B interstitial at the coincidence-lattice interface between Si-terminated CoSi2(111) and Ru(0001), Γ = 1/0.86 atoms/nm², 7:13 interface supercell, twisted by 5.2°, Ru lattice strained 2% and 2%; DFT (r2SCAN) (remark: not checked against measurements; an idealized interface, with no sites tried inside the Ru; it's nearly two separate defects in one place; on the faces it's nearly two separate defects; the conductor would break within itself first); free-surface segregation energy from its most stable form, which pushes one Co off its site into an interstice, in bulk CoSi2 (negative if bound) (solute on the Ru fracture surface) -1.23 eV